Relaxed structures from a DFT study of these cases:
- HfCl4 adsorbed on a full inhibitor layer of (tert-butyl)(dimethylamino)dimethylsilane (bound by SiMe2(tBu)(NMe2) + H* → SiC6H15* + C2H7N; 2.1 per nm²) on amorphous SiO2 with 4.1 OH per nm²
- the reaction O-H* + HfCl4 → O-HfCl3* + HCl at a full inhibitor layer of (tert-butyl)(dimethylamino)dimethylsilane (bound by SiMe2(tBu)(NMe2) + H* → SiC6H15* + C2H7N; 2.1 per nm²) on amorphous SiO2 with 4.1 OH per nm²
- the reaction O-[C6H15Si]* + HfCl4 → O-HfCl3* + [C6H15Si]Cl at a full inhibitor layer of (tert-butyl)(dimethylamino)dimethylsilane (bound by SiMe2(tBu)(NMe2) + H* → SiC6H15* + C2H7N; 2.1 per nm²) on amorphous SiO2 with 4.1 OH per nm²
- HfCl4 adsorbed on a full inhibitor layer of (tert-butyl)(dimethylamino)dimethylsilane (bound by SiMe2(tBu)(NMe2) + H* → SiC6H15* + C2H7N; 2.1 per nm²), less one molecule per cell, on amorphous SiO2 with 4.1 OH per nm²
- the reaction O-H* + HfCl4 → O-HfCl3* + HCl at a full inhibitor layer of (tert-butyl)(dimethylamino)dimethylsilane (bound by SiMe2(tBu)(NMe2) + H* → SiC6H15* + C2H7N; 2.1 per nm²), less one molecule per cell, on amorphous SiO2 with 4.1 OH per nm²
- the reaction O-[C6H15Si]* + HfCl4 → O-HfCl3* + [C6H15Si]Cl at a full inhibitor layer of (tert-butyl)(dimethylamino)dimethylsilane (bound by SiMe2(tBu)(NMe2) + H* → SiC6H15* + C2H7N; 2.1 per nm²), less one molecule per cell, on amorphous SiO2 with 4.1 OH per nm²

They can include metastable forms and reference structures, such as a clean host or a free molecule. Learned potentials proposed many of the starting structures, and made any amorphous part.

A slab (C18Cl4H54HfO60Si32), relaxed in r2SCAN+rVV10 with the first 34 atoms held:
169
Lattice="12.0481 0 0 -0.1842 12.0409 0 0 0 30" pbc="T T F"
H 6.495 8.504 6
H 1.397 2.37 6.221
H 5.891 4.253 6.189
H 11.44 11.547 6.235
O 0.269 11.591 6.618
O 0.771 2.226 6.933
O 8.161 3.645 7.092
H 10.633 4.226 7.212
Si 6.606 3.958 7.436
Si 6.571 8.685 7.449
Si 0.771 0.764 7.654
O 7.192 10.182 7.744
H 2.94 4.14 7.884
Si 9.444 3.98 8.027
O 5.941 2.668 8.148
O 7.549 7.546 8.092
O 5.076 8.57 8.086
O 2.237 0.405 8.21
O 6.488 5.182 8.481
O 9.145 0.083 8.704
O 11.695 0.874 8.784
O 9.067 5.368 8.81
O 3.884 10.753 8.875
O 9.703 2.679 8.951
Si 7.654 6.183 8.968
Si 7.948 10.878 9.001
Si 3.326 0.06 9.346
Si 10.2 1.178 9.301
Si 4.285 9.267 9.312
O 8.806 9.659 9.647
O 2.968 8.441 9.835
O 6.863 11.426 10.101
O 5.329 9.28 10.562
O 2.308 11.819 10.685
Si 3.011 4.304 9.329
O 3.014 5.898 9.478
O 4.47 1.164 9.664
Si 5.358 2.519 9.659
O 4.376 3.746 9.988
O 1.797 3.606 10.147
O 7.285 6.447 10.516
Si 2.848 7.028 10.589
O 6.546 2.65 10.76
O 10.351 1.099 10.905
Si 9.218 9.474 11.208
O 1.41 6.783 11.31
O 10.708 9.983 11.496
O 11.744 3.292 11.567
O 4.128 7.052 11.601
O 9.062 3.187 11.736
Si 1.312 3.328 11.669
O 9.005 7.956 11.697
Si 7.125 11.478 11.722
Si 10.466 2.37 11.918
Si 7.663 7.081 11.94
Si 4.973 8.417 11.926
Si 7.616 2.473 11.961
Si 1.985 0.298 12.12
O 7.903 0.888 12.059
O 8.224 10.377 12.088
O 1.963 1.93 12.205
O 0.304 11.826 12.356
O 6.414 7.974 12.525
O 1.75 4.577 12.644
Si 1.222 6.115 12.786
Si 11.388 10.627 12.816
O 5.948 11.204 12.804
O 4.006 9.277 12.888
O 7.975 5.961 13.054
O 2.731 11.634 13.239
O 10.722 1.856 13.416
O 7.119 2.903 13.44
O 0.207 9.385 13.407
O 11.782 6.05 13.458
O 1.947 7.237 13.721
O 10.31 11.291 13.839
Si 3.364 10.321 13.949
Si 1.175 8.521 14.374
Si 5.933 11.356 14.449
Si 10.239 0.741 14.49
H 5.657 4.771 14.589
Si 8.361 6.226 14.613
O 9.725 7.12 14.637
H 1.458 2.402 14.718
O 6.133 0.888 14.777
O 8.699 1.144 14.806
Si 7.313 1.977 14.779
Si 11.227 6.648 14.865
H 6.704 7.705 14.896
O 2.306 9.524 14.889
O 4.494 10.832 14.948
H 4.015 4.499 15.151
O 7.037 10.523 15.254
H 0.225 3.482 15.368
O 8.794 4.887 15.408
O 7.196 7.029 15.373
C 5.021 4.771 15.478
O 0.125 7.855 15.451
C 1.016 2.784 15.643
H 8.14 4.23 15.735
H 2.009 12.03 15.71
O 11.05 0.82 15.855
H 3.997 1.852 15.897
H 4.979 5.788 15.864
O 7.107 2.938 16.064
H 1.79 3.347 16.164
O 11.331 5.626 16.163
H 9.702 9.963 16.227
H 10.477 5.176 16.333
H 4.843 8.738 16.273
Si 0.376 1.347 16.635
C 1.425 12.004 16.63
Si 5.635 3.521 16.725
Cl 2.246 5.958 16.732
H 8.917 8.453 16.703
H 0.933 11.035 16.699
C 4.396 2.144 16.868
Si 7.404 10.405 16.904
C 9.019 9.506 16.951
H 5.889 7.588 17.123
H 8.747 0.541 17.234
C 5.25 8.458 17.248
H 4.789 1.251 17.355
H 4.443 11.075 17.43
H 2.316 0.031 17.459
H 7.006 0.729 17.468
H 3.564 2.509 17.477
C 7.852 0.061 17.627
H 7.171 5.916 17.72
H 9.945 2.549 17.8
H 11.212 3.782 17.929
H 4.398 8.163 17.871
C 5.995 9.613 17.924
H 9.48 9.574 17.939
Hf 0.367 6.748 17.953
H 8.186 4.526 18.127
C 4.952 10.674 18.309
C 11.908 1.772 18.393
C 10.827 2.858 18.371
C 6.058 4.167 18.444
C 7.286 5.076 18.41
H 4.626 5.827 18.378
Cl 0.976 8.942 18.384
H 10.527 0.076 18.53
Cl 10.131 6.767 18.595
H 1.529 3.16 18.706
H 7.795 12.001 18.709
H 4.185 10.209 18.94
H 5.385 11.502 18.874
H 3.948 4.341 19.04
C 4.854 4.95 18.985
H 7.361 8.277 19.002
C 11.366 0.51 19.076
H 7.216 2.411 19.051
C 1.08 2.278 19.17
C 6.646 9.076 19.211
H -0.095 11.783 19.168
H 1.85 1.506 19.257
C 6.353 2.992 19.386
H 10.5 3.106 19.387
H 7.468 5.494 19.406
H 5.5 2.316 19.485
H 7.169 9.858 19.771
Cl 1.06 5.751 19.922
H 5.871 8.667 19.869
H 5.073 5.298 20.001
H 11.018 0.752 20.087
H 0.789 2.567 20.186
H 6.585 3.378 20.385

A slab (C18Cl4H54HfO60Si32), relaxed in r2SCAN+rVV10 with the first 34 atoms held:
169
Lattice="12.0481 0 0 -0.1842 12.0409 0 0 0 30" pbc="T T F"
H 6.495 8.504 6
H 1.397 2.37 6.221
H 5.891 4.253 6.189
H 11.44 11.547 6.235
O 0.269 11.591 6.618
O 0.771 2.226 6.933
O 8.161 3.645 7.092
H 10.633 4.226 7.212
Si 6.606 3.958 7.436
Si 6.571 8.685 7.449
Si 0.771 0.764 7.654
O 7.192 10.182 7.744
H 2.94 4.14 7.884
Si 9.444 3.98 8.027
O 5.941 2.668 8.148
O 7.549 7.546 8.092
O 5.076 8.57 8.086
O 2.237 0.405 8.21
O 6.488 5.182 8.481
O 9.145 0.083 8.704
O 11.695 0.874 8.784
O 9.067 5.368 8.81
O 3.884 10.753 8.875
O 9.703 2.679 8.951
Si 7.654 6.183 8.968
Si 7.948 10.878 9.001
Si 3.326 0.06 9.346
Si 10.2 1.178 9.301
Si 4.285 9.267 9.312
O 8.806 9.659 9.647
O 2.968 8.441 9.835
O 6.863 11.426 10.101
O 5.329 9.28 10.562
O 2.308 11.819 10.685
Si 3.014 4.308 9.328
O 3.028 5.902 9.468
O 4.471 1.163 9.664
Si 5.358 2.518 9.659
O 4.375 3.745 9.988
O 1.797 3.619 10.146
O 7.309 6.43 10.527
Si 2.852 7.026 10.584
O 6.544 2.65 10.764
O 10.337 1.095 10.907
Si 9.225 9.472 11.204
O 1.407 6.781 11.288
O 11.74 3.284 11.544
O 10.709 10.009 11.47
O 4.13 7.047 11.599
O 9.054 3.178 11.746
Si 1.307 3.334 11.665
O 9.015 7.956 11.706
Si 7.125 11.465 11.723
Si 10.465 2.369 11.916
Si 4.973 8.414 11.922
Si 7.607 2.469 11.968
Si 7.669 7.078 11.951
Si 1.996 0.312 12.122
O 7.877 0.882 12.075
O 8.238 10.379 12.087
O 1.976 1.944 12.202
O 0.309 11.855 12.35
O 6.423 7.991 12.497
O 1.721 4.584 12.647
Si 1.186 6.124 12.763
Si 11.392 10.649 12.79
O 5.962 11.15 12.812
O 3.991 9.277 12.869
O 7.96 5.987 13.108
O 2.749 11.652 13.24
O 0.224 9.406 13.345
O 10.737 1.869 13.416
O 7.109 2.903 13.449
O 11.733 6.084 13.398
O 1.915 7.231 13.712
O 10.316 11.306 13.823
Si 3.364 10.319 13.938
Si 1.157 8.539 14.339
Si 10.253 0.753 14.487
Si 5.945 11.305 14.454
H 5.215 4.485 14.568
Si 8.279 6.366 14.664
O 9.725 7.102 14.701
O 6.166 0.838 14.759
O 8.714 1.168 14.807
Si 7.308 1.966 14.779
Si 11.233 6.601 14.864
H 7.051 8.25 14.919
O 2.289 9.536 14.863
H 1.548 2.547 15.004
O 4.504 10.79 14.951
O 7.167 7.358 15.267
O 7.036 10.464 15.285
O 0.08 7.917 15.403
H 0.166 3.463 15.619
C 4.94 4.731 15.6
H 3.853 4.822 15.632
H 3.897 1.78 15.678
O 8.484 5.108 15.658
H 1.898 11.919 15.742
H 7.873 4.353 15.794
H 5.358 5.712 15.835
O 11.056 0.813 15.855
C 0.991 2.811 15.908
O 7.027 2.907 16.068
O 11.526 5.646 16.12
H 9.814 10.156 16.322
H 1.66 3.397 16.543
H 4.983 8.539 16.585
H 9.067 8.582 16.587
Si 0.336 1.278 16.743
C 4.298 1.957 16.676
Si 5.509 3.364 16.724
C 1.365 11.918 16.692
H 0.86 10.957 16.804
Cl 2.584 6.777 16.859
Si 7.466 10.441 16.933
H 4.715 1.02 17.041
C 9.112 9.604 16.954
H 8.729 0.632 17.166
H 3.465 2.218 17.334
H 9.276 5.745 17.265
H 6.983 0.751 17.412
H 6.23 7.578 17.382
C 5.504 8.374 17.532
H 4.467 10.909 17.461
H 2.117 11.986 17.481
C 7.859 0.129 17.582
Hf 0.374 6.705 17.574
H 9.831 2.358 17.941
H 11.082 3.601 18.019
H 6.986 5.599 18.018
H 9.526 9.584 17.962
C 6.152 9.649 18.063
Cl 9.7 6.438 18.304
H 4.759 8.026 18.255
H 7.923 4.147 18.426
H 4.466 5.619 18.396
C 5.024 10.649 18.364
C 11.794 1.586 18.501
C 10.721 2.683 18.487
C 5.769 3.866 18.525
Cl 0.118 8.846 18.496
H 10.235 11.921 18.479
H 8.001 0.067 18.664
C 7.024 4.721 18.666
H 3.608 4.141 18.835
H 5.389 11.567 18.83
H 1.463 2.884 18.946
C 4.548 4.688 18.956
C 11.214 0.299 19.097
H 4.312 10.188 19.059
H 6.772 2.045 19.21
H 7.617 8.522 19.241
H 11.798 11.573 19.214
H 1.674 1.199 19.445
C 0.949 2.012 19.352
H 5.011 2.002 19.396
C 5.893 2.646 19.445
C 6.867 9.304 19.382
H 10.414 2.934 19.509
Cl 0.753 5.435 19.485
H 7.13 5.082 19.696
H 7.36 10.167 19.838
H 4.634 4.945 20.018
H 10.795 0.501 20.09
H 6.131 8.932 20.103
H 0.623 2.278 20.364
H 5.993 2.984 20.483

A slab (C18Cl3H53HfO60Si32), relaxed in r2SCAN+rVV10 with the first 34 atoms held:
167
Lattice="12.0481 0 0 -0.1842 12.0409 0 0 0 30" pbc="T T F"
H 6.495 8.504 6
H 1.397 2.37 6.221
H 5.891 4.253 6.189
H 11.44 11.547 6.235
O 0.269 11.591 6.618
O 0.771 2.226 6.933
O 8.161 3.645 7.092
H 10.633 4.226 7.212
Si 6.606 3.958 7.436
Si 6.571 8.685 7.449
Si 0.771 0.764 7.654
O 7.192 10.182 7.744
H 2.94 4.14 7.884
Si 9.444 3.98 8.027
O 5.941 2.668 8.148
O 7.549 7.546 8.092
O 5.076 8.57 8.086
O 2.237 0.405 8.21
O 6.488 5.182 8.481
O 9.145 0.083 8.704
O 11.695 0.874 8.784
O 9.067 5.368 8.81
O 3.884 10.753 8.875
O 9.703 2.679 8.951
Si 7.654 6.183 8.968
Si 7.948 10.878 9.001
Si 3.326 0.06 9.346
Si 10.2 1.178 9.301
Si 4.285 9.267 9.312
O 8.806 9.659 9.647
O 2.968 8.441 9.835
O 6.863 11.426 10.101
O 5.329 9.28 10.562
O 2.308 11.819 10.685
Si 3.005 4.299 9.332
O 2.975 5.892 9.505
O 4.469 1.167 9.665
Si 5.361 2.521 9.664
O 4.377 3.752 9.984
O 1.795 3.578 10.138
O 7.259 6.476 10.498
Si 2.84 7.035 10.607
O 6.536 2.646 10.786
O 10.356 1.104 10.904
Si 9.231 9.471 11.199
O 1.415 6.808 11.366
O 10.722 9.984 11.474
O 11.741 3.302 11.57
O 4.133 7.052 11.602
Si 1.31 3.32 11.664
O 9.015 7.953 11.679
Si 7.135 11.465 11.726
O 9.053 3.175 11.769
Si 10.467 2.369 11.924
Si 7.664 7.092 11.918
Si 4.978 8.417 11.925
Si 7.608 2.454 11.988
Si 2.003 0.296 12.128
O 7.914 0.873 12.054
O 8.243 10.371 12.086
O 1.956 1.924 12.209
O 0.336 11.794 12.376
O 6.421 7.982 12.527
O 1.777 4.566 12.63
Si 1.24 6.093 12.826
Si 11.408 10.596 12.805
O 5.984 11.183 12.838
O 4.001 9.276 12.881
O 7.98 5.936 12.98
O 2.777 11.657 13.241
O 10.755 1.828 13.404
O 0.217 9.327 13.357
O 7.106 2.829 13.482
O 11.824 5.987 13.535
O 1.976 7.198 13.786
O 10.341 11.252 13.844
Si 3.381 10.329 13.946
Si 1.188 8.515 14.357
Si 10.304 0.713 14.487
Si 8.403 6.126 14.538
Si 5.981 11.288 14.489
O 9.731 7.084 14.581
H 1.462 2.618 14.728
O 8.763 1.098 14.827
Si 7.367 1.919 14.824
H 5.489 4.67 14.762
O 6.208 0.805 14.881
Si 11.211 6.59 14.922
H 6.712 7.539 14.881
O 2.292 9.551 14.871
O 4.523 10.786 14.959
O 8.869 4.744 15.189
O 7.207 6.856 15.343
O 7.065 10.402 15.277
H 0.171 3.602 15.438
O 0.144 7.869 15.452
H 3.972 4.424 15.622
C 1.002 2.933 15.668
H 8.262 4.15 15.668
C 5.019 4.708 15.749
H 2.397 0.204 15.798
O 11.183 0.79 15.81
O 7.202 2.878 16.115
H 5.047 5.742 16.085
H 1.751 3.504 16.223
H 4.231 1.742 16.344
O 11.329 5.776 16.304
H 4.805 8.709 16.289
H 9.673 9.412 16.251
Si 0.431 1.442 16.627
C 1.774 0.16 16.693
H 1.176 11.196 16.775
Si 5.845 3.51 16.924
H 8.707 8.073 16.901
Si 7.445 10.22 16.916
C 8.949 9.129 17.02
H 5.865 7.535 17.088
H 9.002 0.22 17.218
C 5.228 8.403 17.249
C 4.625 2.155 17.273
H 4.553 11.103 17.399
H 7.295 0.588 17.473
H 2.433 0.312 17.55
H 7.445 5.991 17.643
Cl 2.408 6.064 17.565
Hf 0.243 6.862 17.648
C 7.886 11.88 17.633
H 9.796 2.214 17.711
H 10.801 3.662 17.653
H 3.783 2.587 17.824
H 5.025 1.333 17.865
H 8.564 4.641 17.882
H 4.391 8.093 17.883
C 5.991 9.536 17.935
H 9.42 9.275 17.995
C 10.605 2.746 18.216
C 11.857 1.873 18.348
C 7.704 5.163 18.306
Cl 0.378 9.128 18.255
C 4.998 10.651 18.287
C 6.515 4.224 18.539
H 1.175 3.567 18.627
H 10.629 11.996 18.564
H 5.08 5.872 18.669
H 8.024 11.781 18.713
H 4.177 10.233 18.882
H 5.466 11.438 18.882
H 7.739 2.458 18.972
C 11.52 0.585 19.11
C 0.892 2.634 19.121
H 7.248 8.139 19.071
H 10.242 3.043 19.207
C 5.395 5 19.244
C 6.585 8.989 19.246
H 1.795 2.031 19.25
H 8.028 5.589 19.263
H 0.181 12.027 19.303
C 6.967 3.069 19.444
H 4.513 4.381 19.43
Cl 11.33 6.022 19.582
H 6.135 2.416 19.719
H 7.146 9.75 19.797
H 5.774 8.647 19.898
H 11.068 0.828 20.079
H 0.527 2.896 20.12
H 5.753 5.359 20.215
H 7.388 3.473 20.372

A slab (C18Cl4H54HfO60Si32), relaxed in r2SCAN+rVV10 with the first 34 atoms held:
169
Lattice="12.0481 0 0 -0.1842 12.0409 0 0 0 30" pbc="T T F"
H 6.495 8.504 6
H 1.397 2.37 6.221
H 5.891 4.253 6.189
H 11.44 11.547 6.235
O 0.269 11.591 6.618
O 0.771 2.226 6.933
O 8.161 3.645 7.092
H 10.633 4.226 7.212
Si 6.606 3.958 7.436
Si 6.571 8.685 7.449
Si 0.771 0.764 7.654
O 7.192 10.182 7.744
H 2.94 4.14 7.884
Si 9.444 3.98 8.027
O 5.941 2.668 8.148
O 7.549 7.546 8.092
O 5.076 8.57 8.086
O 2.237 0.405 8.21
O 6.488 5.182 8.481
O 9.145 0.083 8.704
O 11.695 0.874 8.784
O 9.067 5.368 8.81
O 3.884 10.753 8.875
O 9.703 2.679 8.951
Si 7.654 6.183 8.968
Si 7.948 10.878 9.001
Si 3.326 0.06 9.346
Si 10.2 1.178 9.301
Si 4.285 9.267 9.312
O 8.806 9.659 9.647
O 2.968 8.441 9.835
O 6.863 11.426 10.101
O 5.329 9.28 10.562
O 2.308 11.819 10.685
Si 3.014 4.289 9.327
O 3.089 5.887 9.427
O 4.488 1.151 9.668
Si 5.372 2.512 9.675
O 4.366 3.719 10
O 1.782 3.617 10.148
O 7.286 6.444 10.514
Si 2.882 7.005 10.54
O 6.534 2.673 10.823
O 10.297 1.054 10.911
O 1.417 6.741 11.174
Si 9.229 9.476 11.198
O 10.728 9.965 11.448
O 11.726 3.177 11.584
O 4.144 7.031 11.575
Si 1.288 3.293 11.664
O 9.006 7.964 11.698
Si 7.107 11.448 11.732
O 9.064 3.129 11.834
Si 7.647 7.115 11.92
Si 4.958 8.411 11.913
Si 10.455 2.271 11.986
Si 7.598 2.455 12.035
Si 1.969 0.288 12.116
O 7.826 0.869 12.103
O 8.254 10.393 12.088
O 1.983 1.918 12.209
O 0.274 11.837 12.307
O 6.414 8.021 12.486
O 1.655 4.564 12.626
Si 1.135 6.111 12.64
Si 11.434 10.577 12.765
O 5.952 11.129 12.834
O 3.966 9.259 12.853
O 7.929 6.025 13.072
O 11.638 6.215 13.123
O 2.661 11.58 13.249
O 0.302 9.353 13.286
O 10.717 1.728 13.483
O 7.176 2.857 13.572
O 1.935 7.137 13.621
Si 3.3 10.258 13.937
O 10.378 11.159 13.859
Si 1.146 8.404 14.297
Si 5.875 11.29 14.474
Si 10.262 0.581 14.553
Si 8.198 6.428 14.626
Si 11.212 6.471 14.691
O 6.103 0.819 14.827
O 8.689 0.907 14.79
H 7.677 4.316 14.756
O 9.69 6.987 14.788
Si 7.356 1.827 14.868
O 2.287 9.394 14.863
O 4.418 10.797 14.938
H 4.091 4.689 14.957
H 7.108 8.371 15.056
O 7.099 7.419 15.235
H 1.825 0.745 15.277
H 4.368 2.961 15.263
H 2.729 3.621 15.289
O 0.076 7.693 15.279
O 6.932 10.43 15.339
O 8.049 4.97 15.381
O 11.513 5.071 15.41
C 3.77 3.829 15.55
H 11.78 10.021 15.741
O 11.012 0.605 15.967
H 2.023 6.059 16.059
O 7.266 2.72 16.186
H 11.089 4.773 16.227
C 1.71 0.908 16.352
H 9.501 9.723 16.385
H 1.626 1.986 16.509
H 4.453 9.128 16.514
H 3.453 6.941 16.602
C 0.059 10.265 16.749
H 2.625 0.558 16.835
C 2.514 6.495 16.93
H 8.559 8.337 16.921
H 1.065 9.878 16.904
Si 0.178 0.06 16.985
Si 7.268 10.443 17.012
H 5.592 7.903 17.084
C 8.771 9.382 17.121
H 8.737 0.534 17.29
Cl 10.223 3.104 17.302
H 1.872 7.301 17.303
H 1.052 4.133 17.368
Si 3.942 4.179 17.365
C 4.983 8.752 17.388
H 11.44 9.733 17.425
H 6.997 0.788 17.501
Hf 8.056 4.009 17.461
Cl 5.766 5.326 17.521
H 4.448 11.476 17.554
C 7.816 0.092 17.664
H 5.056 2.099 18.016
C 2.699 5.433 18.017
Cl 8.972 6.139 18.08
H 4.227 8.393 18.092
H 9.224 9.43 18.112
C 5.811 9.836 18.063
C 1.36 4.72 18.238
H 3.336 2.042 18.396
C 4.22 2.681 18.41
H 0.572 5.462 18.416
C 4.871 10.99 18.439
H 7.734 12.029 18.747
C 0.028 0.305 18.88
H 4.035 10.589 19.026
H 10.084 11.118 19.049
H 1.839 11.417 19.04
H 5.362 11.752 19.046
H 1.494 1.896 19.098
H 11.872 2.472 19.065
H 1.397 4.065 19.105
H 9.988 0.816 19.205
H 7.021 8.368 19.153
C 3.14 6.056 19.346
H 4.091 6.582 19.272
H 0.509 10.282 19.308
C 10.684 0.01 19.436
C 0.472 1.667 19.401
H 4.446 2.942 19.444
C 6.411 9.252 19.355
C 0.834 11.312 19.461
Cl 7.498 3.1 19.551
H 2.382 6.775 19.677
H 7.027 9.975 19.897
H 5.598 8.947 20.025
H 3.236 5.301 20.129
H 0.452 1.663 20.497
H 0.917 11.477 20.54
H 10.553 11.96 20.527

A slab (C12Cl3H39HfO60Si31), relaxed in r2SCAN+rVV10 with the first 34 atoms held:
146
Lattice="12.0481 0 0 -0.1842 12.0409 0 0 0 30" pbc="T T F"
H 6.495 8.504 6
H 1.397 2.37 6.221
H 5.891 4.253 6.189
H 11.44 11.547 6.235
O 0.269 11.591 6.618
O 0.771 2.226 6.933
O 8.161 3.645 7.092
H 10.633 4.226 7.212
Si 6.606 3.958 7.436
Si 6.571 8.685 7.449
Si 0.771 0.764 7.654
O 7.192 10.182 7.744
H 2.94 4.14 7.884
Si 9.444 3.98 8.027
O 5.941 2.668 8.148
O 7.549 7.546 8.092
O 5.076 8.57 8.086
O 2.237 0.405 8.21
O 6.488 5.182 8.481
O 9.145 0.083 8.704
O 11.695 0.874 8.784
O 9.067 5.368 8.81
O 3.884 10.753 8.875
O 9.703 2.679 8.951
Si 7.654 6.183 8.968
Si 7.948 10.878 9.001
Si 3.326 0.06 9.346
Si 10.2 1.178 9.301
Si 4.285 9.267 9.312
O 8.806 9.659 9.647
O 2.968 8.441 9.835
O 6.863 11.426 10.101
O 5.329 9.28 10.562
O 2.308 11.819 10.685
Si 2.994 4.295 9.329
O 3.002 5.89 9.463
O 4.479 1.163 9.669
Si 5.36 2.527 9.672
O 4.362 3.745 9.985
O 1.782 3.585 10.142
O 7.297 6.453 10.511
Si 2.855 7.02 10.577
O 6.512 2.698 10.829
O 10.3 1.064 10.907
Si 9.251 9.496 11.197
O 1.417 6.787 11.288
O 10.747 9.982 11.463
O 11.726 3.211 11.565
O 4.149 7.03 11.572
Si 1.293 3.29 11.664
O 9.025 7.984 11.695
Si 7.111 11.447 11.733
O 9.048 3.147 11.807
Si 10.449 2.306 11.949
Si 7.666 7.133 11.91
Si 4.962 8.409 11.916
Si 7.587 2.464 12.024
Si 1.999 0.282 12.129
O 7.808 0.88 12.075
O 8.287 10.422 12.087
O 1.978 1.912 12.21
O 0.316 11.811 12.332
O 6.426 8.028 12.473
O 1.687 4.551 12.628
Si 1.162 6.092 12.737
Si 11.473 10.557 12.789
O 3.961 9.237 12.869
O 5.98 11.103 12.851
O 7.975 6.044 13.052
O 2.718 11.581 13.248
O 11.68 6.118 13.29
O 0.307 9.302 13.292
O 10.719 1.756 13.433
O 7.188 2.829 13.583
O 1.939 7.112 13.746
O 10.471 11.164 13.92
Si 3.318 10.248 13.958
Si 1.144 8.407 14.359
Si 10.302 0.614 14.509
Si 5.919 11.235 14.498
H 7.489 4.343 14.627
Si 8.16 6.426 14.622
O 8.708 0.806 14.694
Si 7.416 1.758 14.843
Si 11.244 6.447 14.841
O 6.153 0.765 14.863
O 9.685 6.83 14.9
O 2.264 9.437 14.893
H 1.958 0.986 14.979
H 7.206 8.474 15.011
O 4.461 10.736 14.959
O 7.147 7.52 15.179
O 7.717 4.998 15.321
O 6.984 10.35 15.334
O 0.047 7.754 15.363
H 1.414 2.572 15.532
O 11.579 5.114 15.682
O 11.01 0.86 15.917
C 1.709 1.573 15.865
O 7.483 2.618 16.187
H 9.606 9.616 16.313
H 0.208 10.408 16.283
H 2.63 1.669 16.446
H 4.761 8.6 16.454
H 11.301 5.048 16.601
Si 0.348 0.766 16.844
Si 7.346 10.286 17.009
Cl 4.993 4.831 17.101
H 8.805 8.242 17.083
C 8.931 9.322 17.122
H 8.741 0.399 17.228
C 0.485 10.998 17.158
Hf 7.194 4.131 17.347
H 5.912 7.543 17.264
C 5.22 8.367 17.417
H 1.537 10.796 17.372
H 4.403 11.043 17.409
H 7.017 0.624 17.554
H 10.977 3.301 17.609
H 0.673 3.641 17.708
C 7.672 11.983 17.668
Cl 8.886 5.665 18.018
C 5.914 9.578 18.039
H -0.109 10.622 17.993
H 4.426 8.016 18.087
H 9.425 9.563 18.067
C 11.878 3.169 18.218
C 4.862 10.663 18.324
C 0.078 1.68 18.474
H 9.993 1.303 18.732
H 7.855 11.89 18.742
H 2.234 1.931 18.819
H 4.062 10.233 18.938
H 5.278 11.509 18.876
H 11.715 3.696 19.165
H 7.249 8.321 19.245
C 10.933 1.119 19.253
C 1.354 1.513 19.314
H 11.019 0.044 19.43
Cl 7.083 2.976 19.377
C 6.535 9.138 19.378
H 1.559 0.463 19.54
H 7.044 9.957 19.893
H 5.743 8.779 20.045
H 10.864 1.609 20.23
H 1.239 2.036 20.269

A molecule (C6ClH15Si), relaxed in r2SCAN+rVV10:
23
C6ClH15Si
Si 0.91 -0.59 -0.236
C 0.377 -1.88 -1.468
H 1.249 -2.394 -1.876
H -0.164 -1.426 -2.301
H -0.267 -2.631 -1.01
C 2.111 0.604 -1.01
H 1.645 1.152 -1.833
H 2.97 0.064 -1.412
H 2.482 1.329 -0.284
C -0.084 1.301 1.601
C -0.565 0.292 0.553
C -1.497 -0.725 1.22
C -1.333 1.034 -0.55
H -0.945 1.809 2.049
H 0.472 0.814 2.404
H 0.557 2.07 1.162
H -1.898 -1.443 0.501
H -0.986 -1.282 2.008
H -2.348 -0.206 1.675
H -0.714 1.787 -1.044
H -1.716 0.353 -1.313
H -2.193 1.554 -0.115
Cl 1.937 -1.585 1.28
